## HgN6 (P21/c)
rev-vdW-DF2 results
shortest N–neighbor distance in the first coordination shell: 1.153 Å
longest N–X distance (X = first-shell neighbor): 1.230 Å

## C14H24N2NiO15P4 (C2/c)
r2SCAN+rVV10 results
shortest N–neighbor distance in the first coordination shell: 1.332 Å
longest N–X distance (X = first-shell neighbor): 1.348 Å

## sodium cyanamide (C2/m, No. 12)
DFT-HSE06 results
shortest N–neighbor distance in the first coordination shell: 1.232 Å
longest N–X distance (X = first-shell neighbor): 1.232 Å

## C4H4N8 (P21/c)
r2SCAN+D3(BJ) results
shortest N–neighbor distance in the first coordination shell: 1.246 Å
longest N–X distance (X = first-shell neighbor): 1.370 Å

## C₂N₄O₄Te₃ (C2/c, No. 15)
HSE06+D3 results
shortest N–neighbor distance in the first coordination shell: 1.226 Å
longest N–X distance (X = first-shell neighbor): 1.898 Å

## AlAs₃GaIn₄N₃ (Cm, No. 8)
DFT-r2SCAN results
shortest N–neighbor distance in the first coordination shell: 1.949 Å
longest N–X distance (X = first-shell neighbor): 2.362 Å